Calculated properties

Formula, Symmetry, Case, Functional, Result, experiment
CrLi₄N₃, C2/m, -, HSE06, calculated electronic band gap 2.13 eV, -
As₂Li₄Sr, R3̄m, -, HSE06, calculated Eg (direct) 2.12 eV, -
CoFeP, P4/nmm, -, r²SCAN, maximum atomic magnetic moment μ_max 2.43 μB; saturation magnetization 0.00 T; magnitude of the spin polarisation P at the Fermi energy 0.0 %; magnetic energy difference ΔE = E_other − EFM (lowest-energy other order) -14.2 meV per magnetic atom, -
Na₂PPd, P6₃/mmc, -, r²SCAN, net magnetic moment μ 0.00 μB/atom, -
Fe₄H, I4̄2m, "double counting: fixed, kelvin: 600", PBEsol+DMFT at 600 K with a fixed double counting, "DMFT magnetic-ion character of the band-edge states (lesser of the two edge values, 0 if there is no gap or a broad band defines it) 0.0 %", -
CdI2-type Cl₂V, -, -, r2SCAN+U, maximum atomic magnetic moment μ_max 2.49 μB; saturation magnetization 0.00 T; magnetic energy difference ΔE = E_other − EFM (lowest-energy other order) -27 meV per magnetic atom, -
MoO₆Re, P4/nmm, -, r2SCAN+U, V/N 13.5 Å3/atom, -
CoFe₂NiSe₈, P2/m, -, r2SCAN+rVV10, maximum atomic magnetic moment μ_max 1.24 μB; saturation magnetization 0.17 T; magnitude of the spin polarisation P at the Fermi energy 99 %; magnetic energy difference ΔE = E_other − EFM (lowest-energy other order) 7 meV per magnetic atom, -
K₂SiTe₃, Cmc2₁, -, HSE06, calculated electronic band gap 2.29 eV, -
O₁₂Pr₅Ru₂, C2/m, -, r²SCAN, V/N 14.9 Å3/atom, -
C₃FeLu₄, Pm3̄m, -, r²SCAN, calculated electronic band gap 0.00 eV, -
CuMn2PN4, I-42m, -, r²SCAN, mass density 5.02 g/cm³; E_hull (compound itself excluded from the hull) 129 meV/atom; crystal binding energy relative to isolated atoms 4.49 eV/atom; DOS at EF 0.24 per eV per atom, -
BaCdH₄, I4₁/a, -, r²SCAN, net magnetic moment μ 0.00 μB/atom, -
Sr2As2O2Se3, C2, -, r²SCAN, net magnetic moment μ 0.00 μB/atom, -
ISSb, Pnma, -, HSE06+D3, heat of formation -0.36 eV/atom, ISSb (phase not stated): formation enthalpy = -25.4 kcal/mol (vapour pressure measurement)
LaNTeZn, P6₃mc, -, "an optimally tuned hybrid (PBE-based, with a spin-orbit correction)", calculated difference between the minimum direct gap and the fundamental gap with the optimally tuned hybrid functional 0.10 eV, -